[DFT-LDA] Ge3Se4O2 in P1 (remark: doubtful: it includes the strain energy of another functional's geometry): mixing enthalpy with respect to P3121 GeO₂ and P3121 GeSe₂ = 60.36 meV/atom